DFT results

Sc2Ni3Rh3B4 in Cmmm, #65 | r2SCAN | mean interatomic distance between nickel and its 4 nearest neighbouring atoms 2.127 Å
Na2NiPd2 in C2/m, #12 | PBEsol | mean interatomic distance between nickel and its 4 nearest neighbouring atoms 2.424 Å
Lu2MnNi3Ge4 in C222, #21 | PBEsol | mean interatomic distance between nickel and its 4 nearest neighbouring atoms 2.320 Å